First-principles data

We ran DFT (r2SCAN) on TaNbMo2As8 [No. 6] and found that its volume is 17.6 Å³ per atom.

We ran DFT (r2SCAN) on MgZn3Ga2P2N8 [P1] and found that its volume is 10.7 Å³ per atom.